Simulation summary

| crystal | system | method | remark | result |
|---|---|---|---|---|
| one Hf atom filling a single Mo vacancy 4.1 Å beneath the Si-terminated (110) facet of Mo$_3$Si | - | r²SCAN+rVV10 on rescaled rev-vdW-DF2 geometries | the same calculation in rev-vdW-DF2 missed its lab check on pure metals | Hf-for-Mo substitution energy vs. solid hafnium and molybdenum -0.17 eV |
| nitrogen incorporated at one Al lattice site 1.1 Å beneath the Al$_3$Ta(110) surface (Al-terminated) | N moves off-site on relaxation | r²SCAN+rVV10 on rescaled rev-vdW-DF2 geometries | the same calculation in rev-vdW-DF2 missed its lab check on pure metals; metastable, as a structure with a displaced host atom lies lower | substitution energy of N for Al (N referenced to gas-phase NH$_3$ minus 3/2 H$_2$, Al to solid Al) 2.60 eV; segregation energy ΔE$_{seg}$ referenced to a like site 4.0 Å beneath the surface (negative values favour this site) 0.50 eV |
| substitutional W at the Al site 2.1 Å below the Al/Ru-terminated RuAl(110) surface | - | rev-vdW-DF2 | this method missed its lab check on pure metals | W-for-Al substitution energy vs. solid tungsten and aluminum 0.28 eV; segregation energy ΔE$_{seg}$ referenced to a like site 4.2 Å beneath the surface (negative values favour this site) -0.02 eV |
| aluminum replacing one silicon atom in the topmost atomic plane of the nickel/silicon-terminated (010) surface of NiSi | indices refer to a cell with b < a < c | BEEF-vdW on rescaled rev-vdW-DF2 geometries | the same calculation in rev-vdW-DF2 missed its lab check on pure metals | Al-for-Si substitution energy vs. solid aluminum and silicon -0.23 eV; segregation energy ΔE$_{seg}$ referenced to a like site 5.0 Å beneath the surface (negative values favour this site) -0.18 eV |